First-principles data

formula & space group & case & functional & remark & result \\
\hline
TaNb2Al & P4/mmm & (110) surface, 7.2 Å film & r²SCAN+SOC & - & electronic DOS in a window of about ±0.2 eV centered on the Fermi energy 1.092 states/eV per atom \\
Ti$_{4}$Ta$_{4}$W$_{3}$ (110) surface & #12 & d$_{slab}$ = 13.4 Å & r²SCAN+SOC & - & electronic DOS in a window of about ±0.2 eV centered on the Fermi energy 1.115 states/eV per atom \\
Ca6PdAu5 & Cmmm & (010) surface, 22.6 Å film & r²SCAN & - & electronic DOS in a window of about ±0.2 eV centered on the Fermi energy 0.647 states/eV per atom \\
Sc$_{2}$FeIn (110) surface & #123 & d$_{slab}$ = 6.7 Å & PBEsol+SOC & - & electronic DOS in a window of about ±0.2 eV centered on the Fermi energy 1.430 states/eV per atom; maximum site-projected spin moment 2.387 μB; largest single-atom μ$_{orb}$ (magnitude) 0.110 μB \\
VMoRu & P4/nmm & (110) surface, 8.5 Å film & r²SCAN & - & electronic DOS in a window of about ±0.2 eV centered on the Fermi energy 0.849 states/eV per atom \\
RhZn$_{2}$Ga & #194 & - & DFT-LDA & - & electronic DOS in a window of about ±0.2 eV centered on the Fermi energy 0.457 states/eV per atom \\
PdAu$_{2}$Cu$_{2}$Zn$_{2}$ (001) surface & #12 & d$_{slab}$ = 12.5 Å & optB88-vdW & doubtful & electronic DOS in a window of about ±0.2 eV centered on the Fermi energy 0.293 states/eV per atom \\
SrMgAu$_{2}$Ge$_{2}$ (11$\bar{2}$0) surface & #164 & d$_{slab}$ = 8.9 Å & DFT-LDA & doubtful & electronic DOS in a window of about ±0.2 eV centered on the Fermi energy 0.523 states/eV per atom \\
BaSr$_{2}$Zn$_{4}$ (100) surface & #71 & d$_{slab}$ = 11.0 Å & GGA-PBEsol & - & electronic DOS in a window of about ±0.2 eV centered on the Fermi energy 0.907 states/eV per atom \\
Ag$_{8}$Al$_{3}$ (100) surface & #12 & d$_{slab}$ = 8.8 Å & rev-vdW-DF2 & - & electronic DOS in a window of about ±0.2 eV centered on the Fermi energy 0.348 states/eV per atom \\
YNb$_{2}$O$_{6}$ (010) surface & #12 & d$_{slab}$ = 3.8 Å & HSE & - & electronic DOS in a window of about ±0.2 eV centered on the Fermi energy 0.221 states/eV per atom \\
Nb$_{3}$MoRu$_{2}$ (010) surface & #65 & d$_{slab}$ = 13.4 Å & HSE & - & electronic DOS in a window of about ±0.2 eV centered on the Fermi energy 0.532 states/eV per atom \\
Y$_{3}$Co$_{2}$ & - & (0001)-cut slab, approximately 12 Å thick & r²SCAN & - & electronic DOS in a window of about ±0.2 eV centered on the Fermi energy 0.738 states/eV per atom \\
CsCl-type GdCu (110) surface & - & d$_{slab}$ = 14.6 Å & GGA-PBEsol & - & electronic DOS in a window of about ±0.2 eV centered on the Fermi energy 1.055 states/eV per atom; electron spin polarization in an energy window around E$_{F}$ -11.88 %; maximum site-projected spin moment 7.032 μB \\
LaAu$_{2}$In & #194 & - & AM05 & - & electronic DOS in a window of about ±0.2 eV centered on the Fermi energy 0.625 states/eV per atom \\
Fe$_{3}$Pt$_{2}$Pd & - & (101)-cut slab, approximately 10 Å in thickness, {301}-oriented with respect to the parent tetragonal axes & v2-sregTM & - & electronic DOS in a window of about ±0.2 eV centered on the Fermi energy 0.727 states/eV per atom; electron spin polarization in an energy window around E$_{F}$ -52.87 %; maximum site-projected spin moment 3.108 μB \\
Hf$_{5}$ZrCo$_{4}$ & #123 & - & r²SCAN & - & electronic DOS in a window of about ±0.2 eV centered on the Fermi energy 0.566 states/eV per atom; electron spin polarization in an energy window around E$_{F}$ 23.56 %; maximum site-projected spin moment 1.420 μB \\
Zr2N & I41/amd & (101) surface, 8.1 Å film & r²SCAN & - & electronic DOS in a window of about ±0.2 eV centered on the Fermi energy 0.944 states/eV per atom \\
La$_{3}$Ru$_{2}$Cu$_{4}$ (001) surface & #12 & d$_{slab}$ = 8.0 Å & GGA-PBEsol & - & electronic DOS in a window of about ±0.2 eV centered on the Fermi energy 0.460 states/eV per atom \\
Mn8Co & I4/mmm & - & vdW-DF2 & not the ground state; doubtful: the cells may be in different spin or electronic states, so their differences needn't come from the stated change & electronic DOS in a window of about ±0.2 eV centered on the Fermi energy 1.579 states/eV per atom \\
ZrTi$_{2}$Se$_{6}$ & #12 & 2D sheet, 2 monolayers & DFT-LDA & - & electronic DOS in a window of about ±0.2 eV centered on the Fermi energy 0.243 states/eV per atom \\
Ta3Mo & P21/m & (010) surface, 6.9 Å film & BEEF-vdW & - & electronic DOS in a window of about ±0.2 eV centered on the Fermi energy 1.043 states/eV per atom \\
La$_{5}$Ag$_{3}$ (110) surface & #123 & d$_{slab}$ = 10.6 Å & GGA-PBEsol & - & electronic DOS in a window of about ±0.2 eV centered on the Fermi energy 1.259 states/eV per atom \\
Ti$_{5}$RhSb$_{2}$ (101) surface & #140 & d$_{slab}$ = 11.5 Å & vdW-DF3-opt2 & - & electronic DOS in a window of about ±0.2 eV centered on the Fermi energy 1.297 states/eV per atom \\